First-principles data

Within r2SCAN, P2 Ru3 in P-3, No. 147 is found to have a net magnetic moment μ of 0.00 μB/atom.

Within r2SCAN, the Hf4 N4 Nb1(0 0 1) surface in I4/m, No. 87 is found to have a r²SCAN adsorption energy of F of -2.347 eV.

Within LDA, AlTiN2 in R-3m is found to have a ρ of 4.95 g/cm3, an energy above the lowest-energy combination of other phases of 176 meV per atom and a D(E_F) of 0.31 per eV per atom.

Within r2SCAN+rVV10, BaCu2S2 in Pnma is found to have a net magnetic moment μ of 0.00 μB/atom.